Calculated properties

DFT-PBE run on Al₂NP [R3m], Mg substitutional on Al (Mg_Al) (4-fold site), substitution level 1/14 (remark: doubtful: the moment doesn't fit the electron count, so bands are partly filled on this k-mesh) finished: computed electronic gap between occupied and empty levels = 0.000 eV
DFT (LDA) run on R8 silicon, neutral H at an interstitial site (Hᵢ), supercell of 32 atoms finished: computed electronic gap between occupied and empty levels = 0.000 eV
HSEsol run on Ga₅InN₆ [P3m1], neutral Ga monovacancy (V_Ga) (site 2 of 5), supercell of 36 atoms finished: computed electronic gap between occupied and empty levels = 0.175 eV, maximum local spin moment = 0.607 μB
DFT-PBEsol run on manganese sulfide [R3̄m], neutral B at an interstitial site (Bᵢ), supercell of 28 atoms finished: computed electronic gap between occupied and empty levels = 0.031 eV
r2SCAN+rVV10 run on ordered Zr₀.₅Ti₀.₅S₂ [P3̄m1], Nb substitutional on Zr (Nb_Zr), substitution level 1/4 finished: computed electronic gap between occupied and empty levels = 0.000 eV
DFT (LDA) run on Cu2In2SSe3 [C2], Cl substituting for Se (site 1 of 2), 16.7% Cl finished: computed electronic gap between occupied and empty levels = 0.000 eV
DFT-PBEsol run on TiSSe, neutral Se monovacancy (V_Se) in a sheet, supercell of 36 atoms finished: computed electronic gap between occupied and empty levels = 0.000 eV
AM05 run on Cd2SSe [P3m1], Ga substituting for Cd (next to 1 S and 3 Se), 25% Ga finished: computed electronic gap between occupied and empty levels = 0.000 eV